Calculations on Sc2V4Si3C3 (space group C2/c) with r2SCAN meta-GGA yield a mean imaginary dielectric constant ε₂ due to interband transitions at wavelengths of 800 to 2500 nm of 43. With r2SCAN meta-GGA, we obtain for ZrCrAgS4 (space group P21/m) an enthalpy of formation of -1.12 eV/atom. With r2SCAN meta-GGA, we obtain for AmBa6Cl2F12 (space group P-6) a conduction-band effective mass parallel to the ab plane of 0.73 m₀ and a conduction-band effective mass along c of 0.47 m₀. With r2SCAN meta-GGA, we obtain for BiAu3Mg2 (space group P4/mmm) an Au-5d N(EF) per eV per Au atom of 0.066, a Bi-6s N(EF) per eV per Bi atom of 0.024 and a Bi-6p N(EF) per eV per Bi atom of 0.57. Calculations on Mo6NbHf (space group Amm2) with r2SCAN meta-GGA yield an unscreened Drude plasma energy of 6.88 eV, a minimum unscreened ħω_p over polarizations of 6.63 eV, a lowest plasmon energy of 11.12 eV, a −ε1/ε2 at 633 nm of 0.09, an opaque-surface solar absorptance α_sol of 32 % and a daylight transmittance of a 10 nm film of 15 %. Calculations on Pd3Ni (space group Cmcm) with r2SCAN meta-GGA yield an average volume per atom of 14.1 Å^3/atom. With HSE06 hybrid DFT, we obtain for SnCdNa2Cl6 (space group R3) a computed lowest direct bandgap of 4.05 eV, a bandgap calculated with spin–orbit coupling (SOC) of 3.74 eV and a computed min. direct gap (incl. SOC) of 4.02 eV. With r2SCAN meta-GGA, we obtain for Sn5GaIn6 (space group Immm) an unscreened Drude plasma energy of 6.02 eV, a minimum unscreened ħω_p over polarizations of 5.51 eV, a lowest plasmon energy of 12.12 eV, a −ε1/ε2 at 633 nm of 1.7, an opaque-surface solar absorptance α_sol of 14 % and a daylight transmittance of a 10 nm film of 12 %. With HSE06 hybrid DFT, we obtain for V3CrLi2O8 (space group C2/c) a computed Eg of 1.55 eV. Calculations on Hf2CBi2 (space group R-3m) with r2SCAN+rVV10 yield an average Hf Bader charge of 1.65 e, an average C Bader charge of -2.29 e and an average Bi Bader charge of -0.51 e. With r2SCAN + spin-orbit coupling, we obtain for ScRaAtO6 (space group P312) a r²SCAN energy gap with spin-orbit interaction of 1.52 eV. With r2SCAN meta-GGA, we obtain for Zn4SrBa3 (space group P4/mmm) a Ba-5d N(EF) per eV per Ba atom of 0.90, a Sr-4d N(EF) per eV per Sr atom of 0.81 and a Zn-3d N(EF) per eV per Zn atom of 0.005.